| Crystal | Symmetry | Functional | Result |
|---|---|---|---|
| Al3Cu2Rh | P-3m1 | DFT-PBEsol | density of states within about 0.2 eV of the Fermi level 0.227 states/eV per atom; shear modulus (Hill average) 64.88 GPa; Young's modulus (Hill average) 171.4 GPa; elastic constant C11 277.4 GPa; elastic constant C12 120.1 GPa; elastic constant C13 82.28 GPa |
| ordered GaSb0.25P0.75 | P63mc | DFT-r2SCAN | elastic Debye temperature 385.0 K |